First-principles data

According to r2SCAN, Gd3Ni5Al19 in Cmcm has a formation energy of -0.5 eV per atom.
According to r2SCAN, ordered LaPt<sub>2</sub>Ga<sub>0.5</sub>Al<sub>0.5</sub> in P-3m1, trigonal has a formation energy of -1.1 eV per atom.
At the r2SCAN level, AgGd3S7Sn in P6_3, no. 173 shows a formation energy of -1.6 eV per atom.
According to r2SCAN, YPdPt<sub>4</sub> in P-6m2, hexagonal has a formation energy of -0.7 eV per atom.
At the r2SCAN level, ZnGa8 in I4/mmm shows a formation energy of 0.1 eV per atom.
At the r2SCAN level, Nd<sub>7</sub>VO<sub>4</sub>Se<sub>8</sub> in Pbam, orthorhombic shows a formation energy of -2.6 eV per atom.
According to r2SCAN, Li<sub>4</sub>Y<sub>3</sub>MnSe<sub>8</sub> in R-3m, rhombohedral has a formation energy of -1.7 eV per atom.
According to r2SCAN+rVV10, C<sub>18</sub>H<sub>13</sub>Cl<sub>2</sub>NO<sub>3</sub> in P-1, triclinic has a formation energy of -0.2 eV per atom.
According to r2SCAN, TiFeRuRh in F-43m, cubic has a formation energy of -0.5 eV per atom.
At the r2SCAN level, Li<sub>3</sub>TbSc<sub>2</sub>Se<sub>6</sub> in C2/m, monoclinic shows a formation energy of -1.9 eV per atom.
According to r2SCAN, RbCu2H3 in Cmcm has a formation energy of -0.1 eV per atom.
According to r2SCAN+rVV10, InGeTe<sub>3</sub> in P2<sub>1</sub>/m, monoclinic has a formation energy of -0.2 eV per atom.
According to r2SCAN, ZrNi<sub>15</sub>Zn<sub>4</sub> in P4/mmm, tetragonal has a formation energy of -0.2 eV per atom.
At the r2SCAN level, MoSi in Pnma, orthorhombic shows a formation energy of -0.3 eV per atom.
According to r2SCAN+rVV10, C<sub>21</sub>H<sub>16</sub>O<sub>2</sub>S in P1, triclinic has a formation energy of -0.1 eV per atom.
At the r2SCAN level, VMo3Rh6 in P21/m shows a formation energy of -0.3 eV per atom.
According to r2SCAN, Mn<sub>4</sub>CoNi<sub>3</sub>Ge<sub>4</sub> in Pm, monoclinic has a formation energy of -0.3 eV per atom.
At the r2SCAN level, Y<sub>2</sub>Au<sub>12</sub>Si<sub>7</sub> in P-3, trigonal shows a formation energy of -0.2 eV per atom.
At the r2SCAN level, MgMn3Rh3P4 in P-6m2 shows a formation energy of -0.8 eV per atom.
At the r2SCAN level, CsP<sub>2</sub>AtO<sub>8</sub> in C2/m, monoclinic shows a formation energy of -1.8 eV per atom.
At the r2SCAN level, DyNiSb<sub>2</sub> in P4/nmm, tetragonal shows a formation energy of -0.8 eV per atom.
According to r2SCAN, SrPt<sub>2</sub>Au<sub>4</sub> in I4/mmm, tetragonal has a formation energy of -0.4 eV per atom.
At the r2SCAN+U level, Ca5Cu2Rh2O12 in P1 shows a formation energy of -2.0 eV per atom.
According to r2SCAN+rVV10, Ag<sub>4</sub>Br<sub>3</sub>Cl<sub>2</sub> in C2/c, monoclinic has a formation energy of -0.5 eV per atom.